Computed values

| compound | system | method | remark | result |
|---|---|---|---|---|
| SiOCH, modeled as methylated amorphous SiO2 with 2.8 Si-CH3 and 1.4 OH per nm² | reaction OH* + toluidine → C7H8N* + H2O (toluidine = p-toluidine), 1.45 nm² of surface per supercell | rev-vdW-DF2//r2SCAN+rVV10 | r2SCAN+rVV10 missed its lab check on barriers; one patch of a glass that a learned potential made; the slab may have a lower form | transition-state energy relative to the adsorbed state 1.91 eV; apparent activation energy relative to the separated reactants 0.91 eV |
| Si0.5Ge0.5(100)-(2×1) surface, each dimer atom capped by one F | etch step F2(g) → F (on a further Si) + F (on its neighbour Ge and a further Si), with the surface's Ge-Si parted (the first reaction of F2 near the Ge-Ge back bond of (*Ge)GeF3; once the site has reacted with 2 F2), periodic surface cell, 1.22 nm² in area | r2SCAN+rVV10 | this method missed its lab check on barriers; another bond may react more easily; one random arrangement of the alloy; the saddle may be that of another motion | intrinsic barrier from the adsorbed state 0.05 eV; ETS relative to the separated reactants -0.16 eV; activation energy of the reverse reaction 5.72 eV; max_(i<j) (Ej − Ei) along the reaction path 0.05 eV |
| clean Si(001)-2x1 with its in-plane lattice constant changed by −1.5% | reaction AsH3(g) → AsH2* + H* (dissociative adsorption) at the two atoms of one dimer (bare Si and bare Si), slab model with a 2.29 nm² lateral cell | HSE06-D3(BJ)//r2SCAN+rVV10 | r2SCAN+rVV10 missed its lab check on barriers | forward reaction barrier from the adsorbed state 0.69 eV; TS energy vs. separated reactants -0.53 eV; activation energy of the reverse reaction 2.05 eV |
| a-Si3N4 slab terminated by NH2 (4.3 nm⁻²) and NH (4.3 nm⁻²) | reaction N-H* + AsH3 → N-AsH2* + H2, 1.16 nm² of surface per supercell | HSE06-D3(BJ)//r2SCAN+rVV10 | r2SCAN+rVV10 missed its lab check on barriers; its edge-sharing tetrahedra may be unusually reactive; one patch of a glass that a learned potential made; the saddle covers only part of the step; the slab has a lower form | transition-state energy relative to the adsorbed state 2.36 eV; apparent activation energy relative to the separated reactants 1.85 eV |